{"compound": "C8H14N2O7", "space_group": "P-1", "method": "r²SCAN+rVV10 shifted to the HSE06 gap", "principal refractive index at 589 nm (37° from a)": 1.54, "n (λ = 589 nm, E at 29° to b)": 1.69, "refractive index (589 nm, 11° from c)": 1.70}
{"compound": "GaTeSe2", "space_group": "P1, no. 1", "method": "r²SCAN+rVV10 shifted to the HSE06 gap", "principal refractive index at 589 nm (47° from a)": 2.83, "refractive index (589 nm, 28° from c)": 3.53, "n (λ = 589 nm, E at 13° to b)": 3.72}
{"compound": "Pb3GeSe4", "space_group": "R3m, no. 160", "method": "r²SCAN+rVV10 shifted to the HSE06 gap", "refractive index perpendicular to the c axis at 589 nm": 4.92, "refractive index for 589 nm light polarised parallel to the c-axis": 4.56}
{"compound": "PrVO3", "space_group": "P21/c, no. 14", "method": "r²SCAN+U shifted to the HSE06 gap", "refractive index at 589 nm for light polarized nearly perpendicular to the ab plane": 2.23, "principal refractive index at 589 nm (9° from a)": 2.35, "n (E ∥ b, λ = 589 nm)": 2.37}
{"compound": "KTlUO4", "space_group": "I4mm", "method": "r²SCAN shifted to the HSE06 gap", "refractive index perpendicular to the c axis at 589 nm": 2.07, "refractive index for 589 nm light polarised parallel to the c-axis": 2.10}
{"compound": "orthorhombic ReO2", "method": "r²SCAN shifted to the HSE06 gap", "refractive index at 589 nm for light polarized along a": 1.98, "n (E ∥ b, λ = 589 nm)": 2.74, "refractive index for 589 nm light polarised parallel to the c-axis": 3.07}
{"compound": "Tl3YI6", "space_group": "C2, no. 5", "method": "r²SCAN+rVV10 shifted to the HSE06 gap", "refractive index (589 nm, 35° from c)": 2.25, "principal refractive index at 589 nm (13° from a)": 2.35, "n (E ∥ b, λ = 589 nm)": 2.38}
{"compound": "Cr3SeI4Cl3", "space_group": "P3m1, no. 156", "method": "r²SCAN+U+rVV10 shifted to the HSE06 gap", "refractive index perpendicular to the c axis at 589 nm": 3.02, "refractive index for 589 nm light polarised parallel to the c-axis": 2.63}
{"compound": "La3PSe6", "space_group": "Cmc21, no. 36", "method": "r²SCAN+rVV10 shifted to the HSE06 gap", "refractive index at 589 nm for light polarized along a": 2.96, "n (E ∥ b, λ = 589 nm)": 2.95, "refractive index for 589 nm light polarised parallel to the c-axis": 2.96}
{"compound": "RbVBrCl4", "space_group": "C2/m, no. 12", "method": "r²SCAN+U+rVV10 shifted to the HSE06 gap", "refractive index (589 nm, 55° from c)": 1.82, "n (E ∥ b, λ = 589 nm)": 1.90, "principal refractive index at 589 nm (30° from a)": 1.98}
{"compound": "K2Ti(BO3)2", "space_group": "R-3m, no. 166", "method": "r²SCAN shifted to the HSE06 gap", "refractive index perpendicular to the c axis at 589 nm": 1.93, "refractive index for 589 nm light polarised parallel to the c-axis": 1.78}
{"compound": "tetragonal Rb2TeI6", "space_group": "P4/mnc, no. 128", "method": "r²SCAN shifted to the HSE06 gap with spin–orbit coupling", "refractive index perpendicular to the c axis at 589 nm": 3.72, "refractive index for 589 nm light polarised parallel to the c-axis": 3.41}